crystal  case  method  remark  result
amorphous SiO2 with 4.1 OH per nm²  reaction O-H* + Ru(EtCp)(dmpd) → O-Ru(EtCp)* + Hdmpd (Ru(EtCp)(dmpd) = (2,4-dimethylpentadienyl)(ethylcyclopentadienyl)ruthenium) at a full inhibitor layer of bis(dimethylamino)dimethylsilane (bound by SiMe2(NMe2)2 + H* → SiC4H12N* + C2H7N; 2.1 per nm²), 1.45 nm² cell, gas at 10 Pa  transition-state theory on ωB97M-V//r2SCAN+rVV10  not checked against measurements; one patch of a glass that a learned potential made; the slab has a lower form; with estimated vibrations  Arrhenius Ea of the reaction from the adsorbed state at 250 °C 1.24 eV; log10 of the first-order rate constant for reaction of the adsorbed species, in s⁻¹, at 250 °C 1.5; log10(k_−1/s⁻¹) for the reverse step at 250 °C 9.7; −kB d ln k_des/d(1/T) of the gaseous product at 250 °C 1.44 eV; common logarithm of k_des in s⁻¹ for the volatile product at 250 °C 5.8; log10 of the reactive sticking probability at 250 °C -13.5
a-InGaZnO₄ (cooling rate 3 K/ps)  Ga atom (with a share of the trapped electrons; neighbours O at 1.82, 1.84 and 1.86 Å; nearest metal Ga at 2.37 Å; 1.73 Å from the defect) at an O vacancy (charge 0; the missing O was bonded to 3 Ga; nearest metals Ga at 1.7 Å, Ga at 1.9 Å, Ga at 2.4 Å, Ga at 2.8 Å and Zn at 3.3 Å)  r²SCAN  not checked against measurements; a learned potential made the glass; with the core hole its sign may differ  Ga 1s BE shift (initial state only) vs. mean Ga BE of the defect-free film -0.20 eV; initial-state Ga 1s core-level shift (CLS) from the same atom's binding energy in the pristine structure -0.26 eV